* tetragonal Al2Cu [I4/mcm], free-standing (101) nanofilm (thickness 0.75 nm), 12 atomic layers, both faces Al-terminated and cut 0.34 Å above the next Cu layer, 300 K, current along [010]: RPBE on rescaled r2SCAN geometries (remark: not checked against measurements) ballistic conductance per width (Fermi level shifted by -0.2 eV) 6.60 G₀/nm, ballistic conductance per width (Fermi level shifted by -0.1 eV) 6.31 G₀/nm, ballistic conductance per width (Fermi level shifted by +0.1 eV) 7.09 G₀/nm, ballistic conductance per width (Fermi level shifted by +0.2 eV) 7.38 G₀/nm
* neutral Nb atom interacting with a neutral Sn atom in vacuum, lowest electronic state found: scalar-relativistic r2SCAN energy of the next electron configuration found above the lowest (0.8 Å apart) 0.11 eV, energy of the next electron configuration found above the lowest (0.9 Å apart) 0.19 eV, energy of the next electron configuration found above the lowest (1 Å apart) 0.02 eV, energy of the next electron configuration found above the lowest (1.1 Å apart) 0.52 eV, energy of the next electron configuration found above the lowest (1.2 Å apart) 0.69 eV, energy of the next electron configuration found above the lowest (1.3 Å apart) 0.05 eV